LaZn₅(101̄0) covered by PtSi(101) by r2SCAN+rVV10 -> work of separation 2.93 J/m^2, shortest interfacial contact distance 2.37 Å, contact potential difference Φ(PtSi) − Φ(LaZn₅) 1.12 eV
SrPdPtBi2 (space group P21/m) by r2SCAN+rVV10 -> ρ 10.66 g/cm^3, energy relative to the most stable decomposition products 22 meV atom⁻¹, E_coh 4.14 eV atom⁻¹, density of states at the Fermi energy 0.43 per eV per atom
CsN₃(100) deposited on monoclinic BiVO₄(111̄) by r2SCAN+rVV10 with HSE06 band edges -> valence band offset ΔEv (positive if lower in BiVO₄) 0.104 eV, conduction band offset ΔEc (positive if lower in BiVO₄) 2.37 eV
Fm-3m BaSe(100) on Fm-3m Na2Se(110) by r2SCAN+rVV10 with HSE06 band edges -> valence band offset ΔEv (positive if lower in Na₂Se) 0.0666 eV, conduction band offset ΔEc (positive if lower in Na₂Se) -0.213 eV
P63/mmc Mg(10-10) on Fd-3m TiW(100) [bcc (100)] by r2SCAN+rVV10 -> work of separation 2.42 J/m^2, shortest interfacial contact distance 2.83 Å, contact potential difference Φ(Mg) − Φ(TiW) -0.196 eV
Fd-3m LaRh2(100) on Pnma Ru2Si(100), fit 3 by r2SCAN+rVV10 -> work of separation 3.91 J/m^2, shortest interfacial contact distance 2.34 Å, contact potential difference Φ(LaRh₂) − Φ(Ru₂Si) -0.521 eV
triclinic HfZrO₄(101) [baddeleyite (-101)] deposited on hexagonal BN(0001) by r2SCAN+rVV10 with HSE06 band edges -> valence band offset ΔEv (positive if lower in BN) -1.16 eV, conduction band offset ΔEc (positive if lower in BN) -1.31 eV
HfGe2 on Ga2AsSb(001) by DFT (r2SCAN) -> specific interface energy γi -0.0175 J/m^2